Q: What does MACE-MPA-0 (machine-learned potential) give for the point defect Bi_{Sn} in SnAg2MgSe4 in I-4, #82 (1-in-4 replacement)?
A: The substitution energy is 0.77 eV.

Q: What does GGA-PBEsol give for Rh4UYB4C2 in Cmmm, #65?
A: The formation energy is -0.53 eV/atom.

Q: What does r²SCAN+SOC give for Al5Ba3 in P63/mmc, #194?
A: The density of states within about 0.4 eV of the Fermi level is 0.428 states/eV per atom.

Task: estimate the AM05 result for Ni3Pd2PtMnFe in Pm, #6.
Answer: magnetic moment 1.19 μB/atom

Task: estimate the DFT-LDA result for Sn2Au2Ba in P4/nmm, #129 (remark: doubtful: it includes the strain energy of another functional's geometry).
Answer: formation energy -0.61 eV/atom

Q: What does r²SCAN+rVV10 give for the Al2Co5Ti3(110) surface in P4/mmm, #123 (film 6.2 angstroms in thickness) (remark: doubtful)?
A: The density of states within about 0.2 eV of the Fermi level is 0.603 states/eV per atom, the spin polarisation near the Fermi level is -20.64 % and the largest spin moment on one atom is 1.371 μB.

Q: What does GGA-PBEsol give for the NiMoSrP2(100) surface in I-4m2, #119 (film 5.8 angstroms in thickness)?
A: The density of states within about 0.2 eV of the Fermi level is 0.769 states/eV per atom.

Q: What does GGA-PBEsol give for Pb substituting for V in rutile VO2 in P42/mnm (1 in 8)?
A: The density of states within about 0.4 eV of the Fermi level is 0.489 states/eV per atom, the spin polarisation near the Fermi level is 53.88 %, the net spin moment of the cell is 6.275 μB and the largest spin moment on one atom is 0.929 μB.

Task: estimate the HSE result for the MgK2GeS4(100) surface in I-42m, #121 (film 11.4 angstroms in thickness).
Answer: computed smallest direct gap 4.082 eV

Task: estimate the r²SCAN result for the point defect As_{S} (site 3 of 3) in SnTiS2Se2 in Cm, #8 (1-in-12 replacement).
Answer: lattice constant a 13.65 Å, lattice constant b 7.219 Å, lattice constant c 7.892 Å, mean distance from the doped site to its 3 nearest neighbours 2.495 Å and change in volume per atom 8.358 %

Task: estimate the r²SCAN result for Ba2C2Br in C2/c, #15.
Answer: computed band gap 0.00 eV

Task: estimate the HSE12s+SOC result for the InCu2LaO4(11-20) surface in P-3m1, #164 (film 9.0 angstroms in thickness).
Answer: electron affinity 2.84 eV

Q: What does PBEsol+DMFT give for Co2RhFeN in P2/m, #10?
A: The largest lasting moment of a d shell in the paramagnet is 2.428 μB and the largest instantaneous moment of a d shell is 2.722 μB.

Task: estimate the r²SCAN result for the point defect Co_{Mo} in Ni3Mo in P63/mmc, #194 (1-in-6 replacement).
Answer: lattice constant a 5.011 Å, lattice constant c 4.201 Å, mean distance from the doped site to its 12 nearest neighbours 2.525 Å and change in volume per atom -1.390 %

Q: What does HSE give for Ag substituting for Pt in TiMnPtAl in F-43m (1 in 8) (remark: doubtful)?
A: The net spin moment of the cell is 0.250 μB and the largest spin moment on one atom is 0.031 μB.

Task: estimate the SOGGA result for the point defect H_{i}^0 in ScSeS in C2/m, #12 (36-atom cell, μ_i = μ_i(pure element)) (remark: doubtful: it includes the strain energy of another functional's geometry).
Answer: formation energy 0.52 eV

Task: estimate the r²SCAN+SOC result for TaNb2Ge6 in C222.
Answer: density of states within about 0.4 eV of the Fermi level 0.323 states/eV per atom

Q: What does GGA-PBEsol give for the CoRh2Ru(110) surface in P4/mmm, #123 (film 5.6 angstroms in thickness)?
A: The computed band gap is 0.00 eV.

Q: What does HSE give for W substituting for Fe (4-fold site) in Fe3O4 in Fd-3m (1 in 12)?
A: The density of states within about 0.4 eV of the Fermi level is 0.087 states/eV per atom, the spin polarisation near the Fermi level is -99.98 %, the net spin moment of the cell is 48 μB and the largest spin moment on one atom is 3.979 μB.

Q: What does GGA-PBEsol give for the (100) surface of La3Fe2B2N3 in I4/mmm (5.5 Å film)?
A: The computed band gap is 0.00 eV.

Task: estimate the DFT-LDA result for a neutral Y vacancy (next to 3 As, 2 Bi and 1 Se) in Y4BiAs2Se in P2/m (32-atom cell).
Answer: density of states within about 0.4 eV of the Fermi level 0.224 states/eV per atom

Task: estimate the v2-sregTM result for the point defect Ir_{W}^0 in Ir3W in Pm-3m, #221 (32-atom host supercell).
Answer: density of states within about 0.4 eV of the Fermi level 0.726 states/eV per atom

Task: estimate the HSEsol result for Ti8Si2C3N in Cm, #8.
Answer: computed band gap 0.00 eV

Q: What does r²SCAN give for the VNb2HfC4(100) surface in I4/mmm, #139 (film 6.6 angstroms in thickness)?
A: The density of states within about 0.2 eV of the Fermi level is 0.383 states/eV per atom.

Q: What does r²SCAN give for the point defect F_{N} (next to 6 V) in V2Ti2ZrN5 in R-3m, #166 (1-in-20 replacement) (remark: doubtful: the cells may be in different spin or electronic states, so their differences needn't come from the stated change)?
A: The density of states within about 0.4 eV of the Fermi level is 0.455 states/eV per atom.

Task: estimate the GGA-PBEsol result for the (001) face of CaSe2O5 (calcium diselenite) in C2/c, #15 (film 10.7 angstroms in thickness).
Answer: surface energy 0.22 J/m2

Task: estimate the sX-LDA result for the GaInPSb(100) surface in Pmm2, #25 (film 10.5 angstroms in thickness).
Answer: ionization potential 4.81 eV

Task: estimate the r²SCAN result for the (100) surface of Ta2MoSi2 in P4/mbm (6.5 Å film).
Answer: electron affinity 4.43 eV

Q: What does SOGGA give for the point defect Ti_{Bi} in BiInO3 (bismuth indate) in R3c, #161 (1-in-8 replacement) (remark: doubtful: it includes the strain energy of another functional's geometry)?
A: The substitution energy is -2.66 eV.

Q: What does r²SCAN give for the (110) surface of VIrCoAl in F-43m (8.3 Å film) (remark: doubtful)?
A: The density of states within about 0.2 eV of the Fermi level is 0.498 states/eV per atom, the spin polarisation near the Fermi level is 12.98 % and the largest spin moment on one atom is 1.398 μB.

Q: What does PET-MAD-S 1.6 (machine-learned potential) give for Mg2CaS3 in P-3m1, #164?
A: The shear modulus (Hill average) is 48.68 GPa, the Young's modulus (Hill average) is 119.5 GPa, the elastic constant C11 is 134.8 GPa, the elastic constant C12 is 42.95 GPa, the elastic constant C13 is 40.62 GPa and the elastic constant C33 is 139.6 GPa.

Task: estimate the PET-OMAD-S (machine-learned potential) result for the SnGaTi4(11-20) surface in P-6m2, #187 (film 9.2 angstroms in thickness).
Answer: surface energy 1.62 J/m2